DFT results

DFT-r2SCAN gives an In atom (neighbours O at 2.04, 2.10, 2.14, 2.16 and 2.20 Å; nearest metal In at 3.15 Å; 4.57 Å from the defect) at an O vacancy holding two H (charge +1; as H2; the missing O was bonded to 2 In, 1 Ga and 1 Zn; nearest metals Zn at 2.2 Å, Ga at 2.3 Å, In at 2.6 Å, In at 2.6 Å and Ga at 3.2 Å) in InGaZnO4 (amorphous, low density, 4.75 g/cm³) (remark: a learned potential made the glass; this form is never the stable one in HSE06) a s-projected atomic spin population (PAW sphere) of 0.001 electrons, a p component of the local spin magnetization in the PAW sphere of 0.001 electrons and a d spin density integrated over the atom's PAW sphere of 0.000 electrons.